| Formula | Symmetry | System | Method | Remark | Result |
|---|---|---|---|---|---|
| O1 Ti6 | P3̄1m | - | CHGNet 0.3.0 (machine-learned potential) | without LO-TO splitting | highest zone-center phonon 179 cm⁻¹ |
| Ag3 Mg2 Ni1 | R3̄m | - | r²SCAN | - | density of states within about 0.2 eV of the Fermi level 0.413 states/eV per atom |
| Cs1 Li1 O2 Zn1 | I4̄m2 | - | r²SCAN | - | theoretical band gap 3.1 eV |
| Nb2VRh | P4/mmm | +1.5% biaxial strain in the (001) plane | r²SCAN | - | lattice constant a 3.203 Å; lattice constant c 6.226 Å; density 8.830 g/cm³; mean distance to the nearest neighbour 2.735 Å; shortest distance from V to its first shell of neighbours 2.722 Å; longest distance from V to its first shell of neighbours 2.722 Å |
| H1 Rh1 Te2 | Pmn2₁ | - | r2SCAN+D3(BJ) | - | density 6.774 g/cm³; mean distance to the nearest neighbour 2.155 Å; lattice constant a 3.956 Å; lattice constant b 8.552 Å; lattice constant c 5.204 Å; mean distance from the Te site to its first shell of neighbours 2.467 Å |
| α-gallium(III) oxide | - | +2% equibiaxial strain in (101̄0) | PET-OMAD-S (machine-learned potential) | - | energy relative to the unstrained cell 8.432 meV/atom; mean in-plane stress, positive in tension 6.779 GPa |
| Eu1 Ge2 Ir2 | Fmmm | - | MACE-MPA-0 (machine-learned potential) | - | volume 19 Å³ per atom |
| Cu2Ga4As2SeS3 | C2 | - | GW (G0W0@r2SCAN) | - | theoretical band gap 0.6 eV |
| C4 Cr1 Nb3 | Pm3̄m | - | r²SCAN | - | density of states within about 0.2 eV of the Fermi level 0.307 states/eV per atom; spin polarisation near the Fermi level 2.55 %; largest spin moment on one atom 2.350 μB |
| Ir1 Mo1 Ti1 W1 | F4̄3m | - | r²SCAN | - | volume 15 Å³ per atom |
| BaZnCd3 | I4mm | on the lattice of BaZnIn3 | r²SCAN | - | lowest optical phonon at the zone centre (negative if imaginary) 49.70 cm⁻¹ |
| Au2 Ba1 Mg1 | R3̄m | - | MACE-MPA-0 (machine-learned potential) | - | elastic constant C44 17.49 GPa; Poisson's ratio (Hill average) 0.285; longitudinal speed of sound in a polycrystal 2.736 km/s; transverse speed of sound in a polycrystal 1.500 km/s; elastic Debye temperature 164.8 K |
| As2 S1 Sn2 Te4 | P3̄m1 | at the lattice parameters of Sn₂Sb₂STe₄ | r2SCAN+rVV10 | - | mean distance to the nearest neighbour 2.950 Å; mean distance from the As site to its 6 nearest neighbours 2.979 Å |
| Al1 As4 In3 | Pmm2 | - | GW (G0W0@HSE06) | - | theoretical band gap 1.0 eV |
| Au1 Cu1 Ta1 Zn1 | F4̄3m | at the lattice parameters of HfAuCuZn | HSEsol | - | density of states within about 0.2 eV of the Fermi level 0.380 states/eV per atom; mean Fermi velocity 5.522 10⁵ m/s |
| InAl3P2Sb2 | Cmm2 | - | AFQMC | - | cohesive energy 3.623 eV/atom |
| Ba2HgO2Cl2 | C2/m | - | r2SCAN+D3(BJ) | doubtful | hole mass (harmonic mean over directions) 2.876 m_e |
| Ba2 P1 | I4/mmm | - | HSE | - | theoretical band gap 0.0 eV |
| O5 Sr4 Zn1 | I4/mmm | - | GGA-PBEsol | - | theoretical smallest direct gap 2.326 eV |
| Ga3 Li3 Pd2 Pt1 Zr3 | Imm2 | - | PET-OMat-S+D3(BJ) (machine-learned potential) | - | transverse speed of sound in a polycrystal 2.800 km/s; elastic Debye temperature 374.5 K |
| Ge2 Ni1 Pt1 Si2 | R3̄m | ε = +2.4% along [0001], all other strain components zero | r²SCAN | - | lowest optical phonon at the zone centre (negative if imaginary) 54.67 cm⁻¹ |
| Ag3 Pt4 Zn1 | I4/mmm | - | optPBE-vdW | - | density of states within about 0.2 eV of the Fermi level 0.491 states/eV per atom |
| As4 In5 P1 | I4̄m2 | -1.2% equibiaxial strain in (001) | r²SCAN | without LO-TO splitting | highest zone-center phonon 313 cm⁻¹ |
| Ba1 Ca3 S4 | Cmmm | - | PET-MAD-S 1.6 (machine-learned potential) | - | volume 26 Å³ per atom |